{"compound": "VMgLiO4", "space_group": "Cmcm", "method": "DD-r²SCANH", "excess of the least direct gap over the band gap by DD-r2SCANH [eV]": 0.15}
{"compound": "GdCuAl3", "space_group": "I4mm", "system": "(112) surface", "method": "r²SCAN", "surface energy [J/m2]": 1.4}
{"compound": "YCrGeO5", "space_group": "Pbam", "method": "r²SCAN+U, with HSE06's ε∞", "highest vibration at Γ, with the longitudinal shift [cm⁻¹]": 880, "largest principal refractive index": 2.04}
{"compound": "InScTe2", "space_group": "R-3m", "method": "HSE06", "remark": "without scattering by electrons", "lattice thermal conductivity along a at 300 K by the Boltzmann equation in HSE06 [W/(m K)]": 1.17, "lattice thermal conductivity along b at 300 K by the Boltzmann equation in HSE06 [W/(m K)]": 1.17, "lattice thermal conductivity along c at 300 K by the Boltzmann equation in HSE06 [W/(m K)]": 0.74, "mean lattice thermal conductivity with one isotope of each element at 300 K by the Boltzmann equation in HSE06 [W/(m K)]": 1.03, "lattice thermal conductivity in its best direction at 300 K by the Boltzmann equation in HSE06 [W/(m K)]": 1.17}
{"compound": "Ti9SnO20", "space_group": "I-4", "method": "r²SCAN", "volume [Å³/atom]": 12}
{"compound": "FeCaOSe", "space_group": "Pnma", "system": "temperature: 300", "method": "Boltzmann equation in the hybrid HSE06", "mean width of the phonons, as a share of their frequency, at 300 K by the Boltzmann equation in HSE06 [%]": 1.56, "share of the lattice thermal conductivity that is tunnelling between modes at 300 K by the Boltzmann equation in HSE06 [%]": 3.28}
{"compound": "HfBa2O4", "space_group": "I4/mmm", "method": "r²SCAN", "bulk modulus [GPa]": 120}
{"compound": "(100)-oriented Mo2GaLiO8 surface", "space_group": "P-1", "method": "r²SCAN", "surface energy [J/m2]": 0.4}
{"compound": "thortveitite-type indium germanate", "space_group": "C2/m", "method": "strained cells' levels (r²SCAN, without spin-orbit coupling)", "electrons' deformation potential [eV]": 7.1}
{"compound": "Hf3GeO8", "space_group": "P-43m", "method": "r²SCAN", "formation energy [eV/atom]": -3.3}
{"compound": "brannerite-type magnesium metavanadate", "method": "r²SCAN", "static dielectric constant": 14}
{"compound": "MgB", "space_group": "R-3m", "method": "phonons alone in r²SCAN, at 300 K", "mean free path of electrons at 300 K in r2SCAN [nm]": 28.6}
{"compound": "Zn2Zr4O", "space_group": "C2/m", "method": "GGA-PBEsol", "phonon-limited resistivity at 300 K along the best direction [μΩ cm]": 51.71, "ratio of the highest to the lowest resistivity by direction": 2.79, "phonon-limited resistivity at 77 K by Ziman's formula [μΩ cm]": 14.48, "rise of the phonon-limited resistivity with temperature at 300 K [% per K]": 0.360, "Drude lifetime of the electrons at 300 K [fs]": 4.8, "plasma energy in PBEsol [eV]": 3.46}
{"compound": "ZrRa4O6", "space_group": "R-3c", "method": "an optimally tuned hybrid with r²SCAN's spin-orbit coupling", "calculated band gap [eV]": 4.4}
{"compound": "CdBaPF", "space_group": "P4/nmm", "method": "r²SCAN", "formation energy [eV/atom]": -2.0}
{"compound": "CsSbS2", "space_group": "P21/c", "method": "r²SCAN, of the electrons alone, at long wavelengths", "refractive index": 2.214, "birefringence": 0.402}